Computed values

Si at the Σ13 (320)[001] symmetric tilt grain boundary in fcc Cu (most stable interstitial site, one solute atom per 0.69 nm²) was studied in r2SCAN (remark: this method missed its lab check), where its E_seg relative to a substitutional site in bulk Cu (negative if bound) equals -0.01 eV.